Within HSE12s, a neutral interstitial C atom (C$_{\mathrm{i}}$) in Rh$_{6}$VW (P$\bar{6}$m2) (24-atom host supercell) is found to have a mean density of states in a window of roughly ±0.4 eV centred on E$_{F}$ of 0.571 states/eV per atom.

Within HISS, Mg substituting for Ag (Mg$_{\mathrm{Ag}}$) in AgPt$_{3}$ (P$\bar{6}$m2) (sublattice concentration 1/9) is found to have a mean density of states in a window of roughly ±0.4 eV centred on E$_{F}$ of 0.598 states/eV per atom.